We ran HSE06 on r²SCAN geometries on an In atom (bonded to 6 O; 3.68 Å from the defect) at an O vacancy holding two H (charge +2; as one H on metal and a hydroxyl; the missing O was bonded to 2 Ga and 1 Zn; nearest metals Ga at 2.0 Å, Zn at 2.1 Å, Ga at 2.5 Å, Ga at 3.1 Å and In at 3.4 Å) in am-InGaZnO₄ (remark: such values missed their lab check, which had only other elements; a learned potential made the glass) and found that its quadrupole coupling C_Q of ¹¹⁵In is 219 MHz.